crystal, space group, system, method, remark, specific surface energy [J/m2]
NaLiYScSeS3(0001) surface, R3m, -, r2SCAN meta-GGA, -, 0.39
CuSiP(11-26) surface, R3m, -, r2SCAN meta-GGA, -, 0.73
ilmenite-type CaSnO3(0001) surface, -, -, r2SCAN meta-GGA, -, 0.93
LaCu3O4(110) surface, Pm-3n, -, r2SCAN meta-GGA, -, 0.88
Ru2ZnAs2(113) surface, P-4c2, -, r2SCAN meta-GGA, perhaps lowered by a distortion, 1.49
SrBi4Nb2O11Te, Pmc21, (100) surface, r2SCAN meta-GGA, -, 0.40
Ca2Ir3In(0001) surface, R-3m, -, r2SCAN meta-GGA, -, 1.06
MgBr2·6H2O, C2/m, (010) surface, r2SCAN+rVV10, -, 0.25
MnO2(111) surface, Pbcn, -, r2SCAN meta-GGA, -, 1.43
KZnGaAs2(101) surface, Pnma, -, r2SCAN+rVV10, may be polar, 0.66
Mn2Fe2AsSe2(001) surface, P2_1/m, -, r2SCAN meta-GGA, -, 0.37
Mo2B(113) surface, Fddd, -, r2SCAN meta-GGA, -, 3.28
Ba3Al6Si2O16(10-1) surface, P1, -, r2SCAN meta-GGA, may be polar, 1.32
Zr7NbW(10-11) surface, R3, -, r2SCAN meta-GGA, -, 1.66
Y2MgAu6(112) surface, I4/mmm, -, r2SCAN meta-GGA, -, 0.97
TiTaO3N(100) surface, P2_12_12_1, -, r2SCAN meta-GGA, -, 1.45
BaZn2As2(102) surface, Pnma, -, r2SCAN+rVV10, -, 0.85
TaW6(10-10) surface, R-3m, -, r2SCAN+D4, -, 3.97
Ba3TeO6(010) surface, P-1, -, r2SCAN meta-GGA, -, 0.97
Sc3Os4In, Im-3m, (411) surface, r2SCAN meta-GGA, -, 1.54
Zr4N3, P4/mmm, (100) surface, DFT (PBEsol), -, 1.63
BiAsTe3(11-20) surface, R3m, -, r2SCAN+rVV10, -, 0.46
SOF2(11-1) surface, P2_1/c, -, r2SCAN+rVV10, -, 0.14
MgPdSn(101) surface, Pnma, -, r2SCAN meta-GGA, -, 0.89